[r²SCAN] Cu2Hg4S5 in Amm2, #38: ΔHf = -0.19 eV/atom
[r2SCAN+U] KV3O5 in P-1, #2: ΔHf = -2.39 eV/atom
[r²SCAN] RbCrSe in P4/nmm, #129: ΔHf = -0.72 eV/atom
[r2SCAN+rVV10] Ra2HgBi2 in I4/mmm, #139: ΔHf = -0.67 eV/atom